Calculated properties

Q: What does DFT (LDA) give for CuTa2Sb3 in P-4m2 (on the lattice of CuZr2Sb3)?
A: The electronic DOS in a window of about ±0.2 eV centered on the Fermi energy is 0.575 states/eV per atom.

Task: estimate the PET-OMAD-S (machine-learned potential) result for tetragonal Cs$_{2}$Sr$_{2}$BiAs in P4mm.
Answer: bulk elastic modulus 16 GPa

Q: What does DFT (LDA) give for tetragonal AlGaP$_{2}$ in P$\bar{4}$m2 (4 + 4 superlattice)?
A: The V/N is 20.1 Å³/atom.

Task: estimate the DFT-HSE06 result for Co2HfGa in P4/mmm (-1.5% biaxial strain in the (001) plane).
Answer: frequency of the lowest Γ-point optical mode (negative values denote imaginary frequencies) 107.3 cm^-1

Task: estimate the rVV10 result for rhombohedral VSn$_{2}$S$_{3}$Se$_{3}$ in R3 (-1.2% biaxial strain in the (0001) plane).
Answer: V/N 23.7 Å³/atom

Task: estimate the r2SCANh result for tetragonal AlB$_{4}$N$_{5}$ in I$\bar{4}$m2.
Answer: computed band gap 4.63 eV

Task: estimate the PBEsol+SOC result for tetragonal Be$_{2}$GeSiAs$_{4}$ in I$\bar{4}$.
Answer: computed band gap 0.46 eV

Task: estimate the r2SCAN+SOC result for tetragonal SrRhGa in P4/nmm (-0.75% biaxial strain in the (001) plane).
Answer: V/N 23.8 Å³/atom